DFT results

Formula; Case; Method; Remark; ¹⁷O C_Q [MHz]; Electric-field-gradient (EFG) asymmetry η
amorphous InGaZnO4 of low density (4.75 g/cm³); "O atom (of a hydroxyl; neighbours Ga at 1.97 Å (which has 4 O), In at 2.24 Å (5 O), Zn at 2.31 Å (5 O); H at 0.966 Å; 0.97 Å from the defect) at interstitial H (charge +1; as a hydroxyl; nearest metals Ga at 2.4 Å, In at 2.6 Å, Zn at 2.8 Å, Ga at 3.2 Å and Zn at 3.3 Å)"; DFT-r2SCAN; "such values missed their lab check; a learned potential made the glass"; -7.16; 0.61